| compound | symmetry | system | method | remark | result |
|---|---|---|---|---|---|
| corundum (aluminum oxide) | - | hafnium atom occupying an aluminum lattice site, total spin moment of 1 μB in the 0 charge state and 0 μB in the -1 charge state | HISS + one-dimensional multiphonon theory with HSE06 coupling | a lower electronic state was found; one vibration describes it poorly; such values missed their lab check badly, and real capture can be far faster | electron-capture cross section of the 0 charge state at 300 K, direct multiphonon process 2.9e-19 cm² |
| gaseous Se(NHMe)2 | - | name: bis(methylamido)selenium | ωB97X-D3(BJ) | - | ZPE 2.995 eV |
| gas-phase dissociation InMe(acac)⁺ → InMe + acac⁺ (rearranged) | - | acac: acetylacetonato | ωB97M-V//ωB97X-D3(BJ) | not checked against measurements | dissociation energy D_0 4.91 eV |
| gas-phase dissociation ZrCl4(PMe3) → ZrCl4 + PMe3 | - | - | B2GP-PLYP-D3(BJ)//ωB97X-D3(BJ) | not checked against measurements | bond dissociation energy (BDE) at 0 K 1.18 eV |
| wurtzite GaN containing 8.33 at.% scandium relative to total cations | - | (0001) epitaxial film, -3% biaxial strain, alloy modeled by one Ga44Sc4N48 SQS | r²SCAN+rVV10 | this method missed its lab check | optical dielectric constant normal to the c-axis 5.33; optical dielectric constant along the c-axis 5.69 |
| the aqueous oxidation of the Si-Si bond of Si(SiH3)2(OH)-SiH3 (a cluster model of silicon) by H2O2 with HF | - | 3 further explicit waters, etchant at 1 mol/L, its parts already together, an alternative to the lowest path found, multistep oxidation | PBE0-D3(BJ)/SMD//B3LYP-D4 | this method missed its lab check | Δ‡G at 25 °C (greatest increase from the reactants or any preceding local minimum) 91.8 kJ/mol |
| the gas-phase dissociative ionization e⁻ + GeMe(NH2) → Ge(NH2)⁺ + CH3 + 2 e⁻ | - | - | ωB97M-V//ωB97X-D3(BJ) | not checked against measurements | thermochemical threshold E_th(0 K) 9.50 eV |
| clean (10-10)-oriented slab of wurtzite ZnO | - | reaction Zn(SCH3)* + CH3SH(g) → Zn(SCH3)2* + H* (on O) at a top Zn atom (originally bonded to 3 O), surface area of 1.34 nm² per cell | RPBE//r²SCAN+rVV10 | not checked against measurements; a state may be metastable | energy change on ligand uptake -1.22 eV |
| Ga/V co-doped tetragonal ZrO2 (P42/nmc) with 6.25% Ga and 6.25% V on the cation sites | - | unstressed, disorder represented by a single Zr28Ga2V2O64 quasirandom cell | r²SCAN+rVV10 | the tetragonal cell is distorted, and is tetragonal only on average | average Bader charge of Ga 2.00 e; average Bader charge of Zr 2.70 e; average Bader charge of V 2.31 e; average Bader charge of O -1.31 e |
| amorphous mixed oxide of indium, gallium and zinc in the atomic proportions 1:1:4 | - | O atom (bonded to 1 In and 3 Zn; 3.70 Å from the defect) at interstitial H (charge +1; as a hydroxyl; nearest metals Zn at 2.5 Å, Zn at 2.5 Å, Zn at 2.6 Å, Zn at 2.7 Å and Ga at 3.2 Å) | LAK on r²SCAN geometries | such values missed their lab check; a learned potential made the glass | C_Q (e²qQ/h) of ¹⁷O 1.44 MHz |
| HfF4(100) surface | - | reaction Hf* + F* + HNMe2(g) → Hf(NMe2)* + HF(g) at a top Hf atom (originally bonded to 6 F), surface area of 1.52 nm² per cell | r²SCAN+rVV10 | not checked against measurements | energy change on ligand uptake 0.68 eV |
| single Rh adatom at a densely packed step edge of W(110) | - | - | transition-state theory on PBEsol with r²SCAN+rVV10's prefactor | the same calculation in r2SCAN+rVV10 missed its lab check on barriers | single-path rate of adatom descent at the step via the hopping mechanism at 25 °C 2.2e-09 s⁻¹; single-path rate of adatom descent at the step via the hopping mechanism at 100 °C 3.4e-05 s⁻¹; single-path rate of adatom descent at the step via the hopping mechanism at 250 °C 2.0 s⁻¹; single-path rate of adatom descent at the step via the hopping mechanism at 400 °C 920 s⁻¹ |
| InGaZnO4 (amorphous, quench rate = 270 K/ps) | - | O atom (bonded to 2 In and 1 Zn; to 2 In and 2 Zn without the defect; 3.78 Å from the defect) at an O vacancy holding two H (charge +2; as one H on metal and a hydroxyl; the missing O was bonded to 2 Ga and 1 Zn; nearest metals Ga at 1.8 Å, Zn at 1.9 Å, Ga at 2.4 Å, In at 2.8 Å and Zn at 3.6 Å) | DFT-r2SCAN | such values missed their lab check; a learned potential made the glass; includes a lasting rearrangement of the glass | C_Q (e²qQ/h) of ¹⁷O 4.63 MHz; asymmetry parameter of the nuclear quadrupole interaction 0.20 |
| Co(0001) (clean surface) | - | ordered monolayer of the phosphonic acid C11H25O4P (R-PO(OH)2 → RPO3H* + ½ H2, R = 11-hydroxyundecyl), molecular coverage 4.76 nm⁻², 1 per periodic cell | BEEF-vdW on rev-vdW-DF2 geometries | not checked against measurements; uncertain by about 0.2 μB | adsorption-induced change in the spin magnetic moment of the ferromagnetic slab 0.0 μB per molecule |
| 1T-hafnium disulfide | No. 164 | magnesium interstitial | r²SCAN+rVV10 | - | Bader charge of the Mg atom in charge state +2 1.71 e |
| Ti(C4H3O6)(OH)3(H2O)²⁻ (aq) | - | distorted octahedral, singlet, ligand bound by 1 alcohol O and 1 carboxyl O, protonated at alcohol O; ligand, in any protonation state: L-tartrate | B3LYP-D4/C-PCM with no outer waters | - | bond length from Ti to the ligand's alcohol O 1.905 Å; r(Ti–O_carboxyl) 2.114 Å; shortest Ti–O(hydroxide) distance 1.872 Å; greatest titanium–oxygen distance to coordinated OH⁻ 1.893 Å; d(Ti–OH2) 2.335 Å |